Compound; Space group; Method; Result; measured
Cu4Cd2Zn; R-3; r2SCAN meta-GGA; "mass density 9.01 g/cm^3; decomposition energy (negative if stable) 34 meV/atom; energy of cohesion 2.76 eV/atom; density of states at the Fermi level 0.38 per eV per atom"; -
ScNbN2; R-3m; r2SCAN meta-GGA; "mass density 6.32 g/cm^3; energy of cohesion 6.74 eV/atom; density of states at the Fermi level 0.361 per eV per atom"; -
wurtzite BeS; P63mc; r2SCAN meta-GGA; "mass density 2.36 g/cm^3; decomposition energy (negative if stable) 8 meV/atom; energy of cohesion 4.59 eV/atom"; "BeS (F-43m): cohesive energy 200 kcal/mol (four-coordinate structure); BeS (ZnS type, F-43m): density 2.36 g/cm³"
Pt4Zn2Ga; Immm; optB86b-vdW; "mass density 15.83 g/cm^3; density of states at the Fermi level 0.37 per eV per atom"; -
Ag2Zn2Fe(PO4)3; Cc; DFT (PBEsol); mass density 5.18 g/cm^3; -
Li5SiSb4; P4/m; r2SCAN meta-GGA; "mass density 4.54 g/cm^3; decomposition energy (negative if stable) 136 meV/atom; energy of cohesion 2.64 eV/atom; density of states at the Fermi level 0.24 per eV per atom"; -
CsB3Se5; P21/c; r2SCAN meta-GGA; "mass density 4.41 g/cm^3; decomposition energy (negative if stable) 27 meV/atom; energy of cohesion 4.02 eV/atom"; -
Ba4In8AsP7; P3m1; r2SCAN+rVV10; "mass density 5.22 g/cm^3; decomposition energy (negative if stable) 8 meV/atom; energy of cohesion 3.66 eV/atom"; -
LuSc2Se6; P-3m1; r2SCAN+rVV10; "mass density 5.25 g/cm^3; decomposition energy (negative if stable) 196 meV/atom; energy of cohesion 4.73 eV/atom; density of states at the Fermi level 0.27 per eV per atom"; -
HgSe; P42/mnm; r2SCAN+D4; "mass density 7.55 g/cm^3; density of states at the Fermi level 0.006 per eV per atom"; HgSe (tiemannite, F-43m): density 8.239 g/cm³ (X-ray)
Mn2FeO3; P2; r2SCAN+U; "mass density 5.51 g/cm^3; decomposition energy (negative if stable) 18 meV/atom"; -
Ge2SbTe2; R3m; r2SCAN+rVV10; "mass density 6.19 g/cm^3; decomposition energy (negative if stable) 47 meV/atom; energy of cohesion 3.22 eV/atom"; -
Cs2Cd7SnSe10; C2/c; r2SCAN+rVV10; "mass density 5.20 g/cm^3; decomposition energy (negative if stable) 1 meV/atom; energy of cohesion 2.91 eV/atom"; -
Ca3YbVO5; Cm; r2SCAN+U; "mass density 5.44 g/cm^3; decomposition energy (negative if stable) 81 meV/atom"; -
ZrO; Pm-3m; r2SCAN meta-GGA; "mass density 6.27 g/cm^3; decomposition energy (negative if stable) 231 meV/atom; energy of cohesion 6.93 eV/atom; density of states at the Fermi level 0.78 per eV per atom"; -
Ge3TeSe2; P3m1; r2SCAN+rVV10; "mass density 5.74 g/cm^3; decomposition energy (negative if stable) 56 meV/atom; energy of cohesion 3.47 eV/atom"; -